DFT results

## Ag2Cr2PS6 (C2/m)
r2SCAN meta-GGA results
electron mass (along b): 4.6 m_e
electron mass (at 13° from [101]): 7.5 m_e
electron mass (at 5° from [10−1]): 9.9 m_e

## C16H15N (P21)
r2SCAN+rVV10 results
electron mass (at 10° from the normal to the ab plane): 1.3 m_e
electron mass (along b): 3.1 m_e
electron mass (at 10° from a): 6.3 m_e

## C18H22MgO14 (P-1)
r2SCAN+rVV10 results
electron mass (at 16° from a): 1.7 m_e
electron mass (at 17° from the normal to the ac plane): 2.1 m_e

## TlInCl₄ (#141)
r2SCAN+rVV10 results
electron mass (in the ab plane): 0.65 m_e
electron mass (along c): 7.9 m_e

## K₂PuSnBr₈ (#10)
r2SCAN+rVV10 results
electron mass (along b): 1.4 m_e
electron mass (at 4° from [101]): 11 m_e
electron mass (at 9° from [10−1]): 20 m_e

## Cs2K2IrO4 (C2/m)
r2SCAN meta-GGA results
electron mass (along b): 4.6 m_e

## hexagonal Gd2O3 (P-3m1)
r2SCAN meta-GGA results
electron mass (in the ab plane): 2.4 m_e
electron mass (along c): 2.3 m_e

## Ba₄As₂Te (#141)
r2SCAN+rVV10 results
electron mass (in the ab plane): 0.29 m_e
electron mass (along c): 0.50 m_e